DFT results

* wurtzite GaN (space group P63mc), Nb on Ga's site, charge 0, spin 1, about C3v symmetry, nucleus: Ga with 4 N at 1.94 to 1.97 Å, 3.09 Å from the atom with the most spin, mean of 3 alike: DD-PBE0 on HSE06 geometries e²qQ/h for ⁶⁹Ga -5.96 MHz, site spin magnetisation (Voronoi-cell integration) 0.015 electrons
* beta-Ga2O3 (space group C2/m), Br on O's site, charge +2, spin 1/2, on the O site with 3 Ga at a mean 1.91 Å, about C1 symmetry, nucleus: Ga with 6 O at 1.90 to 2.08 Å, 2.08 Å from the atom with the most spin: r²SCAN on HSE06 geometries (remark: this charge is never the stable one) e²qQ/h for ⁶⁹Ga 12.3 MHz, site spin magnetisation (Voronoi-cell integration) -0.005 electrons